Simulation summary

Calculations on sulfur diffusion along the CSL heterointerface of Ir(111) and Al-terminated α-phase Al2O3(0001) (near-coincidence 3:1 cell, rotated through 30°, Al2O3 layer under -1.1% and -1.1% in-plane strain) with GGA-PBEsol (remark: the same calculation in r2SCAN missed its lab check; an idealized interface; the cell's two interfaces act on each other across the thin layer) yield a segregation energy from its most stable site in bulk Ir (negative if bound) of -1.49 eV.
Calculations on an In atom (bonded to 6 O; 3.89 Å from the defect) at an O vacancy holding one H (charge +1; as H on metal; the missing O was bonded to 2 In and 2 Ga; nearest metals Ga at 2.0 Å, In at 2.0 Å, In at 2.2 Å, Ga at 2.5 Å and Ga at 3.7 Å) in In-Ga-O in the amorphous phase (In:Ga at. ratio 2:1) with HSE06 on r2SCAN geometries (remark: such values missed their lab check, which had only other elements; a learned potential made the glass) yield a quadrupole coupling C_Q of ¹¹⁵In of -160 MHz.
Calculations on Ga-site K in β-Ga2O3 (C2/m) (charge -1, spin 1/2, on the Ga site with 6 O at a mean 2.00 Å, about C1 symmetry, nucleus: Ga with 4 O at 1.81 to 1.91 Å, 1.91 Å from the atom with the most spin) with DD-PBE0 on HSE06 geometries (remark: this charge is never the stable one; the isotropic part lacks core polarization) yield an isotropic ⁶⁹Ga hyperfine coupling a of -69.9 MHz and an axial ⁶⁹Ga hyperfine coupling b (A∥ = a + 2b) of 1.59 MHz.
Calculations on the etch step (*C)2(*CH)CH + HF(g) → (*C)2(*CH)CF + H2(g) (HF replacing H) on diamond(100)-(2×1), with one H on each dimer atom (1.01 nm² cell) with r2SCAN+rVV10 (remark: not checked against measurements) yield an adsorption energy before reaction (negative if bound) of -0.18 eV, a reaction energy (from the separated reactants to the separated products) of 0.64 eV, a reaction energy (from the separated reactants to the adsorbed products, before desorption) of 0.59 eV and a desorption energy of the gaseous product of 0.05 eV.